Computed values

## BaP₈ [P1̄], (111) face
r²SCAN results
surface energy: 0.6 J/m²